An antimony substitutional on tellurium (Sb_Te) (next to 3 W) in SnWTe4 [P-6m2] (dopant: Sb, 6.25%) was studied in DFT (r2SCAN), where its electronic density of states near the Fermi level (within about 0.4 eV) equals 0.471 states/eV per atom.